Simulation summary

monoclinic CoRbC4O4 (space group C2/c, no. 15)
functional: r2SCAN meta-GGA
magnetization M: 0.00 μ_B/atom

orthorhombic bismuth oxide (BiO2) (space group Pnna, no. 52)
functional: r2SCAN meta-GGA
K/μ: 2.58
v_l: 3.86 km/s
shear sound velocity: 1.95 km/s
average sound velocity: 2.19 km/s
Debye temperature T_D: 264 K
theoretical minimum κ_L: 0.71 W/(m·K)

LaMg3Pd2 (space group C2/m)
functional: r2SCAN meta-GGA
average Bader volume of La: 25.0 Å^3
average Bader volume of Mg: 8.7 Å^3
average Bader volume of Pd: 40.6 Å^3

RbFePdF6 (space group P312)
functional: r2SCAN+U
heat of formation: -2.33 eV per atom

orthorhombic Sc5PdPt2 intermetallic (space group Pbam, no. 55)
functional: r2SCAN meta-GGA
orbital-resolved DOS at E_F for Sc 3d (eV⁻¹ per Sc atom): 0.68
orbital-resolved DOS at E_F for Pd 4d (eV⁻¹ per Pd atom): 0.10
orbital-resolved DOS at E_F for Pt 5d (eV⁻¹ per Pt atom): 0.15

YMg3Zn8 (space group R3m)
functional: r2SCAN meta-GGA
λ at the reflectance dip: 600 nm
minimum reflectance of the dip: 70 %

tetragonal ScZrRuZn intermetallic (space group P4mm, no. 99)
functional: r2SCAN meta-GGA
R(450 nm): 48 %
R(550 nm): 54 %
R(633 nm): 56 %
R(650 nm): 56 %

K3PbMn2F9 (space group P-3m1)
functional: r2SCAN+U
distance to the convex hull: 46 meV per atom
ρ: 3.96 g cm⁻³
formation energy E_f calculated with spin–orbit coupling (SOC): -2.864 eV per atom